First-principles data

monoclinic HfO₂, C_O–Ta_Hf pair, charge +3, on the O site with 3 Hf at 2.04 to 2.14 Å, atom: Ta with 6 O at 1.96 to 2.29 Å and 1 C at 2.03 Å, part of the defect
functional: DFT (r2SCAN)
ground-state Bader charge of Ta: 2.68 e

distorted cubic TaN(100) without adsorbates, surface Ta atom (bonded to 5 N, and to C of the adsorbate; 2.6 Å below the adsorbate-free surface's top heavy atom) beside reacted CF2 (split into C (on N and Ta) and 2 × F (on Ta)), coverage 0.65 per nm²
functional: r2SCAN on r2SCAN+rVV10 geometries
remark: the thin slab distorts; the surface is metastable, as it has a lower form; other products may be lower
Bader charge on Ta in the ground state: 1.45 e
Ta Bader charge (core-hole state, incl. hole charge): 0.93 e

C₂SiTi₃ [P6₃/mmc, hexagonal], interstitial Ta (Taᵢ) diffusion
functional: DFT (r2SCAN)
Bader charge on Ta in the most stable configuration: 1.52 e
magnetic moment of Ta in the lowest-energy state: 0.02 μB
ground-state relaxation volume: 16.1 Å³
shortest Ta–C interatomic distance in the most stable configuration: 2.13 Å
shortest Ta–Si interatomic distance in the most stable configuration: 2.70 Å

interstitial Ta in amorphous TiB₂, relaxed from the largest voids, mean over sites
functional: DFT (r2SCAN)
remark: a learned potential made the glass
net Bader charge on Ta in the relaxed resting position: 1.20 e
atoms-in-molecules (AIM) volume of Ta at its stable site: 13.7 Å³
atomic magnetic moment of Ta at a local energy minimum: 0 μB
distance from Ta to its nearest neighbor at rest: 2.26 Å